Calculated properties

r2SCAN+rVV10 run on monoclinic Bi₂Sn₅In₂(31-2) surface (C2/m) (remark: perhaps lowered by a distortion) finished: E_surf = 0.3 J/m^2
DFT-r2SCAN run on orthorhombic MgBa₂O₃ (Immm) finished: calculated E_g = 1.9 eV
DFT-r2SCAN run on tetragonal InHg₂Zr₅(001) surface (I4/mmm) finished: E_vac − E_F = 3.8 eV
DFT-PBEsol run on orthorhombic MgY₄S₂ (Cmcm) finished: ΔH_f = -1.2 eV atom⁻¹
DFT-r2SCAN run on monoclinic In₁₆AgTi₄₇ (Cm) (remark: the magnetic order is undecided) finished: maximum local magnetic moment = 1.12 μB, μ_0M_s = 0.00 T, abs((N_↑ − N_↓)/(N_↑ + N_↓)) at E_F = 0.00 %
DFT-HSE06 run on orthorhombic Zr₁₆Pb₁₅SrO₄₈ (Imm2) finished: net magnetic moment μ = 0.0 Bohr magnetons per atom
r2SCAN+U run on huntite-type LaFe₃B₄O₁₂ finished: net magnetic moment μ = 0.0 Bohr magnetons per atom
DFT-r2SCAN run on rhombohedral GaAg₄Mg₃(11-20) surface (R-3m) finished: E_surf = 0.9 J/m^2
r2SCAN, at 300 K with vibrations run on BaMg2O3 (Immm) finished: phonon-corrected volume V at 300 K from the r2SCAN meta-GGA = 13.42 Å³ per atom
HSE06 with spin-orbit coupling where it matters, averaged at 300 K, over all directions run on tetragonal AlMg₂CuSe₄ (I-42m) finished: HSE06 mean hole effective mass m_h* = 1.77 m_0
a hydrogen-like model (on r2SCAN's band mass) run on Ga8BiAs7 (F-43m), Se on Bi's site (remark: a hydrogen-like estimate) finished: HSE06 donor ionization energy = 0.00 eV, HSE06 energy separation between the deepest defect level and the nearest band edge = 0.00 eV
the study of adsorption in HSE06+D4 (starting from r2SCAN's structures) run on orthorhombic Cu₃PdSm₄(001) surface (Pmm2), slab: large finished: E_ads of CO (HSE06+D4) = -2.054 eV
HSE06, as a correction to r2SCAN+rVV10 run on tetragonal In₃AgSb₂Te₂(114) surface (P-4m2) finished: ionization potential from the HSE06 hybrid functional = 4.98 eV, E_vac − E_C (HSE06) = 4.37 eV
DFT-r2SCAN run on rhombohedral HfSc₄N₄ (R-3m), face: (1 0 10) finished: E_surf of the energetically most favourable (1 0 10) termination = 1.41 J/m^2, work function Φ of the (1 0 10) surface (lowest-energy termination) = 2.36 eV
r2SCANh run on monoclinic Sn₁₆Mg₁₆SbP₃₁ (C2) finished: average volume per atom = 25 Å³ per atom
DFT-r2SCAN run on RaRu2Ge2 (Fddd) finished: theoretical density = 8.58 g/cm³, energy above the convex hull of competing phases = -108 meV per atom, E_coh = 4.82 eV atom⁻¹, electronic density of states at the Fermi level N(E_F) = 0.27 per eV per atom